crystal  symmetry  system  method  E_form [eV per atom]
Li₆AsP  P6̄m2, #187  1 + 1 superlattice  r²SCAN  -0.83
Na₂SnTeO₆  R3, #146  -  SevenNet-l3i5 (machine-learned potential)  -1.54